Computed values

formula	symmetry	case	method	remark	result
Si(110)–SiO$_{2}$ interface	-	O atom (bonded to 2 Si at 1.63 to 1.67 Å with an angle of 127°; 3.3 Å from the defect's centre; 0.9 Å into the amorphous SiO2 from the interface) at a Si dangling bond (backed by three Si, a centre of the Pb family) (charge 0; spin moment 1 μB; 0.9 Å into the Si from the interface) in a stack	HSE06 ΔSCF	atoms' shifts narrowly missed their lab check; one small model of the interface; the mean of any spin-split line	O 1s binding energy shift relative to the average inside the defect-free amorphous SiO$_{2}$ -1.01 eV
amorphous Ga-Zn mixed oxide with a molar Ga-to-Zn ratio of 1:1	-	O atom (neighbours Ga at 1.83 Å (which has 3 O), Ga at 1.84 Å (4 O), Zn at 2.00 Å (4 O); 3.09 Å from the defect) at an O vacancy (charge +1; the missing O was bonded to 2 Ga and 1 Zn; nearest metals Ga at 1.8 Å, Ga at 1.9 Å, Zn at 2.6 Å, Ga at 3.5 Å and Ga at 3.8 Å)	DFT-r2SCAN	a learned potential made the glass; this form is never the stable one in HSE06	s-orbital spin population in the atom's PAW sphere 0.003 electrons; p spin population ρ$_{p}$ inside the atom's PAW sphere 0.042 electrons
Mo	#229	H-N interstitial pair, supercell of 108 sites, pair distance 3.03 Å, 1 shared host neighbour, H with 4 and N with 6 neighbouring Mo	PBEsol on rescaled r2SCAN geometries	not checked against measurements; the interaction reaches far, so further shells and periodic images may matter	binding energy E$_{b}$ (positive values indicate an attractive interaction) -0.090 eV
gas-phase ligand exchange Pt(acac)2 + BH3 → PtH(acac) + BH2OC(CH3)(CHC(CH3)(O))	-	acac: acetylacetonate	PBE0-D3(BJ)//ωB97X-D3(BJ)	not checked against measurements	reaction enthalpy ΔH$_{r}$ (298 K) -19.6 kJ mol⁻¹